First-principles data

Q: What does hybrid DFT (HSE06) give for a two-dimensional (2D) nanosheet of Hf₃ZrSe₄Te₄ (+1.5% biaxial strain in its plane)?
A: The calculated energy gap is 0.5 eV.

Task: estimate the HSE03 result for double perovskite Cs₂NaLaCl₆.
Answer: calculated energy gap 6.3 eV

Q: What does DFT (LDA) give for MnCo₂ (#164) (at 7.5 GPa)?
A: The calculated energy gap is 0.0 eV.

Task: estimate the DFT-PBEsol result for Ti2SnO6 (C222) (on the lattice of SnGe2O6).
Answer: calculated energy gap 3.8 eV

Task: estimate the optB88-vdW+U result for AuCuHgI₄ (#16).
Answer: calculated energy gap 0.5 eV

Task: estimate the DFT-PBE result for SnO2 (P6222).
Answer: calculated energy gap 1.8 eV
Experimentally, SnO2 (P42/mnm) has a band gap of 3.47 eV (298 K).

Task: estimate the hybrid DFT (HSE06) result for InGaAlN₃ (#156).
Answer: calculated energy gap 1.7 eV

Q: What does DFT (r2SCAN) give for Si₅Ge₃Sn₂ (#160) (+2.4% uniaxial strain along [0001], other dimensions held) (remark: doubtful: the gap is so narrow that the bands may be crossed or inverted)?
A: The calculated energy gap is 0.0 eV.

Task: estimate the AM05 result for Ga₅AlN₆ (#156).
Answer: calculated energy gap 2.2 eV

Q: What does HSEsol give for ScInN₂ (#166) (-0.8% biaxial strain in the (0001) plane)?
A: The calculated energy gap is 3.0 eV.

Q: What does mBJ give for Pb₂ZrTiO₆ (#160) (+1% biaxial strain in the (0001) plane)?
A: The calculated energy gap is 3.2 eV.

Task: estimate the LDA+SOC result for NaAs (#123).
Answer: calculated energy gap 0.0 eV